With DFT (r2SCAN), we obtain for the ScRu/silicon(111) metal-semiconductor junction an interface energy of -0.80 J/m². Calculations on Pd3Sn on SiGe(001) with DFT (r2SCAN) yield an interface energy of 0.09 J/m².